First-principles data

Calculations on KTlSeS (Ima2) with r²SCAN yield a volume of 28.1 Å³/atom.